Calculated properties

| Crystal | Functional | Remark | Reaction energy relative to isolated adsorbed species, without coadsorbate interactions [eV] |
|---|---|---|---|
| reaction Hf(N(CH3)2)4* + H* → Hf(N(CH3)2)3* + HN(CH3)2* on Si-terminated HfSi(210) (axes b < c < a) | optB88-vdW//rev-vdW-DF2 | this method puts whole depositions too far uphill | -0.85 |